Simulation summary

Ge2MgSb7Te14 [Pm], near configuration by r2SCAN+rVV10 (remark: doubtful) -> energy of the pair relative to the two isolated defects 0.230 eV
Ru-Co-Ni compound RuCoNi [Pmm2], (010) slab, 12.5 Å thick film by r2SCAN -> magnetic moment per atom 0.92 μB/atom
In3N2P [R3], N_{P}⁰ (site 2 of 2), relative to the pure elements, supercell of 24 atoms by BLYP+D3(BJ) (remark: doubtful: it includes the strain energy of another functional's geometry) -> E_form -0.73 eV
magnesium aluminum selenide (MgAl2Se4) [I-42m] by HSE06 -> modulus of rigidity (Hill average) 20.15 GPa, Hill-averaged Young's modulus 51.70 GPa, elastic stiffness c11 61.77 GPa, elastic stiffness c12 45.66 GPa, elastic stiffness c13 24.52 GPa, elastic stiffness c33 52.45 GPa
francium gallium phosphide (FrGaP) [Immm], (100) slab, 7.7 Å thick film by PBEsol -> ionization potential (IP) 2.66 eV
tetragonal Ru2Si3 by PBEsol -> formation energy per atom -0.67 eV atom⁻¹
ordered Ta0.5Nb0.5MoC [P3m1], V_{C}⁰ (next to 3 Mo and 3 Nb), simulation box of 24 atoms by r2SCAN+SOC -> D(E) averaged from about 0.4 eV below to about 0.4 eV above EF 0.507 states/eV per atom
ordered Ba0.5Ca1.5LaNbO6 [Pm] by r2SCAN -> formation energy per atom -3.31 eV atom⁻¹